{"compound": "potassium plumbite (K2PbO2)", "space_group": "#2", "method": "AMSET (r2SCAN's bands fitted to HSE06's, with spin-orbit coupling)", "mobility with 10¹⁹ holes per cm³ at 300 K by AMSET [cm²/(V s)]": 2, "rate at which polar phonons scatter holes in the pure crystal at 300 K [per ps]": 337.7, "share of polar phonons in the pure crystal's scattering of holes at 300 K [%]": 96}